DFT (PBEsol) predicts that a Zr₂S(11-20) slab in No. 164 (3.5 Å film) has a work function of 3.70 eV.
BEEF-vdW gives a Sr₃Mg₂Al₄(110) slab in No. 12 (8.8 Å film) a work function of 3.23 eV.